Simulation summary

the reaction O2* → 2 O* on Ru(0001) precovered with 2.9 C2H5 per nm², 1.02 nm² cell | harmonic transition-state theory on optB88-vdW//rev-vdW-DF2 (remark: the same calculation in rev-vdW-DF2 missed its lab check on clean surfaces' barriers; the layer rearranges into a higher form than its reference, and a lower one may exist; the search may have missed a lower arrangement of the layer; any barrier to entering the layer is left out; no saddle, as the path falls straight to the products) | log10 of the reaction probability per collision from the gas (300 °C, if the layer doesn't block it): 0.0
the reaction N2H4* → NH2NH* + H* on Rh(111) precovered with 1.3 acac per nm², 1.57 nm² cell, acac: acetylacetonate | harmonic transition-state theory on r2SCAN+rVV10//rev-vdW-DF2 (remark: the same calculation in rev-vdW-DF2 missed its lab check on clean surfaces' barriers; any barrier to entering the layer is left out; the slab's lower magnetic state isn't used) | log10 of the reaction probability per collision from the gas (300 °C, if the layer doesn't block it): 0.0
reaction TiCpCl3* → Ti(cyclo[CCHCHCHCH])Cl3* + H* on Si-terminated C54-TiSi2(111) precovered with 7.3 CH3 per nm², in-plane cell area 1.36 nm² | harmonic transition-state theory on r2SCAN+rVV10//rev-vdW-DF2 (remark: the same calculation in rev-vdW-DF2 missed its lab check on clean surfaces' barriers; the surface itself rearranges; counts from the reactant's rearranged layer; the top may be too high, as its layer is in a higher form than the reactant's; may include a further rebuilding of the surface; may be too fast, as any rise to the separated fragments isn't counted) | log10 of the reaction probability per collision from the gas (300 °C, if the layer doesn't block it): -19.7
the reaction HI* → H* + I* on Mo(110) precovered with 10.7 O per nm², 1.12 nm² cell | harmonic transition-state theory on rev-vdW-DF2 (remark: this method missed its lab check on clean surfaces' barriers; the layer has a lower arrangement that the search missed; any barrier to entering the layer is left out; the saddle is mainly another motion than the bond's breaking) | log10 of the reaction probability per collision from the gas (300 °C, if the layer doesn't block it): 0.0
dissociation of adsorbed O2 into 2 O adatoms on Ir(111) with CH2CHCH2 preadsorbed at 2.9 nm⁻², in-plane cell area 1.03 nm² | harmonic transition-state theory on rev-vdW-DF2 (remark: this method missed its lab check on clean surfaces' barriers; any barrier to entering the layer is left out) | log10 of the reaction probability per collision from the gas (300 °C, if the layer doesn't block it): 0.0